DFT (r2SCAN) gives Cu2GaScO4 (P-3m1) (remark: without LO-TO splitting) a highest phonon wavenumber at q = 0 (without LO–TO splitting) of 753 cm^-1.
optB86b-vdW predicts that ZrVSiGe (Pmm2) has a D(E) averaged from about 0.2 eV below to about 0.2 eV above E_F of 0.547 states/eV per atom.
DFT (PBEsol) predicts that a 2D form of RuNiCl6 (-1% biaxial strain in its plane) has a lowest zone-center optical phonon frequency (negative if imaginary) of 117.7 cm^-1.
GFN1-xTB (tight binding) predicts that ZrMoSe4 (P-6m2) (remark: doubtful: it relaxed to a cell whose proportions differ from the given one's by over 8%) has a calculated VBM–CBM gap of 0.10 eV.
DFT (PBEsol) gives calcite-type ZnCO3 (+1.5% biaxial strain in the (0001) plane, other dimensions held) a hole effective mass m_h* harmonically averaged over directions of 1.688 m0, an elastic strain energy of 4.208 meV/atom and an average in-plane stress (σ_xx + σ_yy)/2 (tensile > 0) of 5.202 GPa.
PW91 gives LuBa2Cu3O6 (P4/mmm) (+0.8% uniaxial strain along [001]) (remark: doubtful) a D(E) averaged from about 0.4 eV below to about 0.4 eV above E_F of 0.270 states/eV per atom.
HSE06@PBE gives Y2Se2HI (Pmm2) a calculated smallest valence-to-conduction band gap at the same k-point of 1.255 eV.
DFT (r2SCAN) predicts that Ru11Rh (Amm2) (+2.4% biaxial strain in the (010) plane) (remark: doubtful) has an elastic strain energy of 32.53 meV/atom.